First-principles data

Q: What does HSE06 give for Ir on Ti's site in tetragonal SrTiO3 [I4/mcm] (charge +1, spin 1, about C1 symmetry, nucleus: O with 1 Ir at 1.89 Å, 1 Ti at 2.11 Å and 3 Sr at 2.68 to 2.79 Å, 1.89 Å from the atom with the most spin) (remark: some of the distortion may be the host's own)?
A: The smallest-magnitude principal value of the ¹⁷O hyperfine tensor is 11.9 MHz, the principal component of A(¹⁷O) with the second-largest magnitude is -20.2 MHz, the ¹⁷O A-tensor eigenvalue of largest magnitude is -20.7 MHz and the core correction A1c to the ¹⁷O Fermi-contact hyperfine coupling is 17.2 MHz.

Task: estimate the HSE06 result for the (P_Si + Mg_Si) complex in beta-trisilicon tetranitride (charge 0, spin 1/2, about C1 symmetry, nucleus: N with 3 Si at 1.74 to 1.77 Å, 2.81 Å from the atom with the most spin).
Answer: p-projected spin magnetization within the atom's PAW sphere 0.076 electrons

Q: What does RPBE//r2SCAN+rVV10 give for the etch step CF4(g) → CF3 (on 1 P) + F (on 1 In) (CF4 breaking its C-F bond) on clean InP(110) slab (cell area 1.47 nm²) (remark: not checked against measurements)?
A: The E_ads of the reactant prior to reaction (more negative = stronger binding) is 0.15 eV and the reaction energy referenced to the separated reactants is 0.02 eV.

Q: What does HSE06 on r2SCAN geometries give for an H atom (no metal; nearest O at 2.59 and 3.43 Å; H at 0.747 Å) at an O vacancy with two H 3.0 Å away (charge +1; as H2; the missing O was bonded to 1 Ga and 2 Zn; the metals nearest to the vacant site are Ga at 1.8 Å, Zn at 2.6 Å, Zn at 2.8 Å, In at 3.1 Å and Ga at 3.7 Å) in InGaZnO4 in a low-density amorphous state at 4.75 g/cm³ (remark: a learned potential made the glass; the structure isn't a minimum in HSE06; this form is never the stable one in HSE06)?
A: The s-projected atomic spin population (PAW sphere) is 0.001 electrons.

Q: What does r2SCAN on HSE06 geometries give for the (v_O + Sr_Zr) complex in monoclinic zirconium(IV) oxide [P21/c, no. 14] (charge -1, spin 1/2, on the O site with 3 Zr at a mean 2.09 Å, about C1 symmetry, nucleus: Zr with 7 O at 2.04 to 2.29 Å, 3.53 Å from the atom with the most spin) (remark: hardly checked against measurements for such a metal; much of the isotropic part may be the PAW potential's error; the isotropic part is numerically unsure by about 3 MHz; the orbital term is left out, and may be large; the isotropic part lacks core polarization; in a test radical the isotropic part was over 25% off the all-electron value)?
A: The ⁹¹Zr Fermi contact term A_iso is -8.48 MHz.

Q: What does PBEsol on r2SCAN+rVV10 geometries give for a shorted FeCAP made of (001)-oriented Pca21 Hf0.5Zr0.5O2 and W(110) electrodes (8 cation planes thick, ordered alloy, bcc W strained to fit the film, abrupt single-domain model, polarization counted from cubic fluorite, with 1 O added for each outermost cation at its top interface, at the bottom electrode) (remark: the same calculation in r2SCAN+rVV10 missed its lab check; includes any change in the interface's bonding)?
A: The switching-induced shift of the electron injection barrier (P away from minus toward the electrode) is -0.51 eV.

Task: estimate the PBEsol (partly with r2SCAN force constants) + T-matrix and Boltzmann transport result for P on Se's site in zinc-blende ZnSe [F-43m] (charge -1, no free-carrier scattering, 1e20 defects/cm³, 300 K, relaxation-time approximation) (remark: the same calculation in r2SCAN missed its lab check on dopants that give free carriers; the defect's scattering is probably a little low).
Answer: 50% accumulation frequency of the lattice thermal conductivity 1.2 THz and phonon mean free path (MFP) at which cumulative κ reaches 50% of the total 190 nm

Q: What does DD-PBE0 on HSE06 geometries give for the (W_Hf + Si_Hf) complex in baddeleyite-type hafnium(IV) oxide (charge +1, spin 1/2, about C1 symmetry, nucleus: Hf with 7 O at 2.04 to 2.25 Å, 3.42 Å from the atom with the most spin) (remark: hardly checked against measurements for such a metal; the isotropic part lacks core polarization)?
A: The Hf-177 isotropic HFCC is 14.1 MHz and the axial part (A∥ − A_iso)/2 of the ¹⁷⁷Hf hyperfine tensor is 0.44 MHz.

Task: estimate the HSE06 on r2SCAN geometries (VASP) result for Be_B at the (111) CTB in boron monophosphide [F-43m, no. 216] (rotational twin, charge state -1) (remark: not checked against measurements; uncertain by about 0.005 eV from the potential step across the fault).
Answer: dopant segregation energy at the site closest to the fault plane, taken from the side of the polar fault with the lower dopant energy, negative values meaning segregation is favored -0.027 eV and minimum segregation energy over sites near the planar fault, for the side of the polar fault on which the defect has the lower energy, negative if bound to the fault -0.049 eV

Task: estimate the r2SCAN+rVV10//rev-vdW-DF2 result for CH3CH2OH adsorbed on Mo(110) already carrying 1.7 C6H6 adsorbates per square nanometre (A = 1.75 nm²) (remark: the same calculation in rev-vdW-DF2 missed its lab check on clean surfaces; the clean surface's cell may differ in width).
Answer: adsorption energy difference from the bare surface (positive if weaker) 0.21 eV

Task: estimate the r2SCAN+rVV10 result for CH4 adsorbed on hydroxylated MgO(111), with 13.1 bridging OH per nm² (coverage 1.09 per nm², intact).
Answer: shortest non-bonded adsorbate C to surface H distance 2.80 angstrom and largest change in C-H bond length on adsorption 0.002 angstrom

Task: estimate the LAK on r2SCAN geometries result for an O atom (bonded to 1 Ga and 3 Zn at 1.86 to 2.14 Å) in amorphous GaZnO_x (Ga/Zn = 1/5) (non-defective cell, melt-quench realization 6) (remark: such values missed their lab check; a learned potential made the glass).
Answer: nuclear quadrupole coupling constant C_Q of ¹⁷O -1.50 MHz

Q: What does r2SCAN+rVV10 give for the etch step CF3I(g) → CF3 (on 1 O) + I (on 1 Al), with the surface's O-Al and O-Al formed (CF3I breaking its C-I bond) on pristine α-Al2O3(0001) (in-plane cell area of 1.37 nm²) (remark: the saddle may be that of another motion)?
A: The ΔZPE‡ (relative to the adsorbed state) is 0.00 eV and the zero-point energy correction to the TS energy with respect to the isolated reactants is 0.01 eV.

Task: estimate the r²SCAN result for polar Pca2₁ ZrO2 containing Sc on 12.5% of cation sites together with compensating O-site vacancies on 3.12% of O sites ((001) film, 0% biaxial strain, Zr28Sc4O62 SQS cell, homogeneous polarization switching via the tetragonal phase) (remark: not checked against measurements).
Answer: energy barrier for polarization reversal 14.5 meV per formula unit, relative energy of the reversed state (initial state = 0, dopants not redistributed) 5.8 meV per formula unit and half of the polarisation reversal 2P_s along the c-axis 39.4 μC cm⁻²

Task: estimate the optB88-vdW//rev-vdW-DF2 result for the reaction OH* → H* + O* on Si-terminated Mo3Si(110) precovered with 17.7 Si per nm² (1.35 nm² cell) (remark: the same calculation in rev-vdW-DF2 missed its lab check on clean surfaces' barriers; the surface itself rearranges; the layer rearranges into a lower form than its reference; the search may have missed a lower arrangement of the layer; the barrier may be too low, as DFT didn't follow the whole path).
Answer: reverse activation barrier from the separately adsorbed products 1.67 eV

Q: What does r2SCAN on HSE06 geometries give for the (Cl_i + Se_Si) complex in elemental silicon (charge 0, spin 1/2, about Cs symmetry, nucleus: Si with 3 Si at 2.34 to 2.35 Å and 1 Se at 2.41 Å, 4.15 Å from the atom with the most spin) (remark: probably depends on the cell's size; sensitive to the k-mesh; the isotropic part lacks core polarization)?
A: The A_iso(²⁹Si) is -10.6 MHz and the b(²⁹Si) (A∥ = a + 2b) is -6.22 MHz.

Task: estimate the PBEsol result for polar orthorhombic HfO2 (space group Pca2_1) with 6.25% of the cations replaced by La and 3.12% of the anions replaced by H (zero stress, single Hf30La2O62H2 SQS, single domain, axis 1 ∥ long axis, axis 3 ∥ P (fluorite reference)) (remark: not checked against measurements).
Answer: elastic constant C44 88 GPa, elastic constant C55 83 GPa and elastic constant C66 119 GPa

Q: What does RPBE//r2SCAN+rVV10 give for the etch step *AsH + HF(g) → F (on 1 Ga) + *AsH-H (HF splitting its H-F bond; once the site has reacted with 1 HF) on clean (110) facet of In0.5Ga0.5As (in-plane cell area of 1.46 nm²) (remark: not checked against measurements; other bonds change too; the alloy is an ordered stand-in)?
A: The energy of the same dissociation relative to the separated reactants, product in its lowest-energy structure found even if bonded otherwise than in the equation is -0.39 eV.

Q: What does r²SCAN give for interstitial Cr diffusion in tantalum diboride [P6/mmm, no. 191]?
A: The QTAIM (Bader) net atomic charge of Cr at the saddle point is 0.26 e, the Cr magnetic moment at the saddle point is 0 μB, the transition-state relaxation volume is 19.6 Å^3, the closest Cr-Ta contact in the saddle-point configuration is 1.99 angstrom and the closest Cr-B contact in the saddle-point configuration is 2.03 angstrom.

Q: What does PBEsol ΔSCF on HSE06 geometries give for an O atom (bonded to 1 Si at 1.66 Å and 2 Ga at 1.93 to 2.02 Å; 2.9 Å from the defect's centre; 0.6 Å into the amorphous SiO2 from the interface at the Ga face (0001) of GaN) at an N vacancy with added F (charge +2; 1.4 Å into the GaN from the interface at the Ga face (0001) of GaN) in a stack of GaN/SiO2 heterostructure formed on the polar surfaces of GaN (remark: atoms' shifts narrowly missed their lab check; one small model of the interface)?
A: The O 1s core-level shift (CLS) referenced to the same atom in the defect-free cell is 1.30 eV, the O 1s chemical shift due to initial-state effects, relative to the same atom in the defect-free system is 1.36 eV and the screening part of the defect-induced O 1s core-level shift (same atom, with vs. without the defect) is -0.06 eV.

Task: estimate the HSE06 on r2SCAN geometries result for an extra Ni atom in hydrogenated amorphous silicon carbonitride (SiCN:H) with 21% H (charge 0, mean over cells) (remark: not checked against measurements; the glass is a bond-switching model; the guest binds to a flaw of the glass in some cells).
Answer: Em (10 Å, from lowest-energy site) 2.24 eV

Q: What does RPBE give for an As dangling bond (backed by two Ga and one As) near the interface of Al2O3 on As-terminated GaAs(001) (1.2 Å into the GaAs from interface 1, the upper As-terminated (001) face of GaAs against Al2O3, total charge 0, reaction: As-H → bare As + H on a nearby anion) (remark: one path at one site in one model; not checked against measurements)?
A: The forward energy barrier is 1.25 eV, the barrier height for the reverse reaction is 0.99 eV and the energy of reaction (final minus initial state) is 0.27 eV.

Q: What does HSE06 on r2SCAN+rVV10 geometries give for polar Pca2₁ HfO2 containing Sc on 6.25% of cation sites together with compensating O-site vacancies on 1.56% of O sites ((001) film, +2% biaxial strain, Hf30Sc2O63 SQS cell, homogeneous polarization switching via the tetragonal phase) (remark: not checked against measurements; the tetragonal structure is no minimum here, so the path may pass by others)?
A: The energy barrier for polarization reversal is 52.6 meV per formula unit.

Q: What does RPBE give for a single Cu adatom on a single pseudomorphic layer of Ru on W(110) (remark: the same calculation in r2SCAN+rVV10 missed its lab check on metal adatoms; the clean slab's structure differs between functionals; the added element's arrangement is assumed)?
A: The adatom binding energy relative to the free atom (negative = bound) is -2.688 eV.

Task: estimate the rev-vdW-DF2 result for the band of the Mo-Cl stretch of Cl bonded to Mo (mixed with the Ru-O stretch of O bonded to Mo and Ru; one mode per cell) at the reacting site before the step MoO2Cl* → MoO2* + Cl* (earlier: MoO2Cl2 dissociates at its bond to Cl) on Ru(0001) with no preadsorbed species (simulation cell of 1.0 nm²) (remark: such values missed their lab check in r2SCAN+rVV10).
Answer: vibrational frequency in the harmonic approximation 393 1/cm

Q: What does r2SCAN+rVV10 give for the band of the symmetric Si-C stretch of CH3 bonded to Si (mixed with the symmetric Si-O stretch of O bonded to two Si; one mode per cell) at the reacting site before the step O-SiMe3* + SiH2Cl2 → O-SiH2Cl* + SiMe3Cl (earlier: SiMe3(NMe2) binds at O-H and loses NMe2 as HNMe2) on hydroxylated α-cristobalite SiO2(101) (single silanols, 4.9 OH/nm²) (simulation cell of 1.6 nm²)?
A: The average interatomic distance in the bonds that stretch is 1.860 angstrom and the Cartesian interatomic force constant along the bond is 15.3 eV/Å².

Task: estimate the r2SCAN+rVV10 result for the reaction Zn-O + NH3 → Zn-NH2 + H-O of one molecule with one Zn-O bond in amorphous Zn2SiO4 network (site: 2.07 Å Zn–O bond (typical), attacked Zn CN 4 (O), leaving O with 1 Si and 3 Zn neighbours at 98°, 113° and 121° to the bond, transition state) (remark: a learned potential made the glass; other bonds change too).
Answer: QTAIM charge of the attacked Zn center 1.28 e, leaving O Bader charge -1.49 e, net Bader charge on the reacting molecule's N -1.31 e and transferred-H Bader charge 0.64 e

Q: What does HSE06 ΔSCF on HSE06+D3(BJ) geometries give for an O atom (bonded to 2 Al at 1.71 to 1.72 Å with an angle of 116°; 0.0 Å from the defect's centre; 1.1 Å into the amorphous Al2O3 from the interface) at an O dangling bond (backed by two Al) (charge -1; 1.1 Å into the amorphous Al2O3 from the interface) in a stack of single-layer MoS2 with an amorphous Al2O3 overlayer (remark: atoms' shifts narrowly missed their lab check; one small model of the interface; includes a wider rearrangement of the stack; not converged with the cell's size)?
A: The O 1s core-level shift (CLS) referenced to the same atom in the defect-free cell is -2.88 eV.

Q: What does CCSD(T)//ωB97X-D3(BJ) give for the ligand redistribution Ti(CH3)Cl3(g) + SiH2Cl2(g) → TiHCl3(g) + SiHCl2CH3(g) (remark: not checked against measurements; its basis overbinds saddles with such heavy atoms, so the barrier is probably too low)?
A: The ΔH‡ (298 K, singlet path, vs. separated reactants) is 103.3 kJ mol⁻¹.

Q: What does binary-encounter-Bethe (BEB) theory on Hartree-Fock orbitals with an ωB97M-V threshold give for gaseous BMeBr2 (name: dibromo(methyl)borane) (remark: this method missed its lab check)?
A: The total electron-impact ionization cross section at the peak is 12.2 Å².

Task: estimate the RPBE//rev-vdW-DF2 result for the reaction Rh(CH2CHCH2)(CO)2* → Rh(CO)2* + CH2CHCH2* on Si-terminated MnP-type RhSi(011) (axes b < a < c) precovered with 7.6 Cl per nm² (1.58 nm² cell) (remark: the layer rearranges into a higher form than its reference, and a lower one may exist; the barrier may be too high, as the path starts above the reactants' lowest state; the reactant is unbound in this method, so this means little).
Answer: activation energy (Ea) relative to the adsorbed reactant state 0.36 eV

Q: What does r²SCAN give for an O atom (bonded to 2 Ga and 2 Zn; 3.16 Å from the defect) at an O vacancy holding one H (charge +1; as H on metal; the missing O was bonded to 1 In, 1 Ga and 2 Zn; nearest metals Zn at 1.9 Å, Zn at 2.0 Å, Ga at 2.4 Å, In at 2.4 Å and Zn at 2.9 Å) in a-In–Ga–Zn–O with cation ratio In:Ga:Zn = 1:3:6 (remark: such values missed their lab check; a learned potential made the glass)?
A: The nuclear quadrupole coupling constant C_Q of ¹⁷O is 3.76 MHz and the quadrupole asymmetry parameter η is 0.54.